Simulation summary

Within r²SCAN with a full core hole, an O atom (of a hydroxyl; neighbours In at 2.11 Å (which has 5 O), Zn at 2.17 Å (4 O), Zn at 2.19 Å (4 O); H at 0.973 Å; 0.97 Å from the defect) at interstitial H (charge +1; as a hydroxyl; nearest metals In at 2.6 Å, Zn at 2.7 Å, Zn at 2.7 Å, Zn at 2.7 Å and Ga at 3.3 Å) in reduced-density amorphous InGaZnO4 (ρ = 5.24 g cm⁻³) (1 eV broadening, energy scale calibrated to ZnO's measured peak) (remark: not checked against measurements; a learned potential made the glass) is found to have a peak cross-section of the O K-edge absorption (1st of 2 peaks) of 1.56 Mb and a peak cross-section of the O K-edge absorption (2nd of 2 peaks) of 0.45 Mb.